First-principles data

Al₂FeRe₂Ti (C2/m) | DFT-r2SCAN | √⟨v_F²⟩: 2.95 10⁵ m/s | a-axis plasma energy ħω_p: 2.47 eV | plasma energy along the b direction: 3.44 eV | c-axis plasma frequency: 2.84 eV
GaIn₂As₃ (Imm2) | the study of doping limits (r2SCAN, against HSE06's band edges) | p-type pinning level E_pin − E_VBM: -0.67 eV | n-type pinning energy below the CBM: -1.00 eV